At the DFT-PBEsol level, a Mn<sub>Mo</sub> center (site 3 of 3) in orthorhombic Mo-Rh compound Mo<sub>3</sub>Rh<sub>5</sub> (space group Amm2) (1/12 substitution) shows a substitutional energy of 0.5 eV.
According to MS0, the rhombohedral nickel trifluoride (11-20) surface (space group R-3) (4.8-Å-thick slab) has an ionization energy of 9.4 eV.
According to PET-OMAD-S (machine-learned potential), a Sn<sub>Si</sub> center (next to 3 Pt and 6 Zr) in trigonal zirconium platinum silicide (ZrPtSi) (space group P31m) (1/9 substitution) has a substitutional energy of 1.6 eV.
At the rev-vdW-DF2 level, triclinic HfSnS<sub>2</sub>SeTe (space group P1) shows a ΔE<sub>f</sub> of -0.8 eV atom⁻¹.
According to DFT (LDA), tetragonal ZnAl<sub>2</sub>SiAs<sub>4</sub> (space group I-42m) has an orientationally averaged effective hole mass (harmonic average) of 0.217 m₀, a shear modulus (VRH average) of 44.56 GPa, a Young's modulus E in the Hill approximation of 112.0 GPa, a C<sub>11</sub> of 117.6 GPa, a C<sub>12</sub> of 55.67 GPa and a C<sub>13</sub> of 56.59 GPa.
At the DFT-PBEsol level, a neutral V<sub>Sc</sub> center (site 2 of 2) in trigonal scandium aluminum nitride (ScAl<sub>2</sub>N<sub>3</sub>) (space group P3m1) (supercell size: 48 atoms) shows a largest on-site spin moment of 0.523 Bohr magnetons.
At the PET-OMat-S (machine-learned potential) level, monoclinic ordered Pt<sub>5</sub>In<sub>2.5</sub>Ga<sub>0.5</sub> (space group P2/m) shows an aggregate shear-wave velocity V<sub>S</sub> of 1.715 km s⁻¹ and a Debye temperature Θ<sub>D</sub> from the average sound velocity of 223.8 K.
According to DFT-r2SCAN, the (110) surface of NbRuNiAl (space group F-43m) (8.6 Å film) has an avg. NN distance r<sub>NN</sub> of 2.539 Å, a height difference between the highest and lowest nuclei in the film of 6.530 Å and a smallest interatomic separation of 2.463 Å.
According to PBE0-1/3, rhombohedral cadmium tin selenide (Cd<sub>9</sub>SnSe<sub>8</sub>) (space group R3m) (pair in the far arrangement) (remark: doubtful: it includes the strain energy of another functional's geometry) has a pair interaction energy (negative = attractive) of -0.330 eV.
According to MACE-MPA-0 (machine-learned potential), monoclinic NbNi<sub>2</sub>Te<sub>2</sub>Se (space group P2<sub>1</sub>/m) (remark: doubtful: it includes the strain energy of another functional's geometry) has a ΔE<sub>f</sub> of -0.4 eV atom⁻¹.
According to DFT-PBEsol, the (010) surface of monoclinic vanadium nickel germanide (VNiGe) (space group P2<sub>1</sub>/m) (8.1-Å-thick slab) has a γ<sub>surf</sub> of 2.2 J/m2.
According to DFT (LDA), the (11-20) surface of hexagonal zirconium niobium aluminum carbide (ZrNbAlC) (space group P-6m2) (6.3-Å-thick slab) has a workfunction of 3.0 eV.